{"compound": "aqueous [Ti(C3H3O4)2(OH)2(H2O)]", "system": "distorted octahedral, singlet, ligand bound by 3 carboxyl O, protonated at carboxyl O ×2; ligand, in any protonation state: malonate", "method": "ωB97M-V/SMD//B3LYP-D4 with no outer waters", "lowest titanium–carboxyl oxygen Wiberg bond order": 0.28, "largest Wiberg bond index between Ti and a carboxyl O of the ligand": 0.61, "min. Ti–O(hydroxo) Wiberg bond order (WBO)": 1.04, "maximum titanium–hydroxide bond order (Wiberg)": 1.13, "Wiberg bond index (WBI) of the Ti–water bond": 0.25}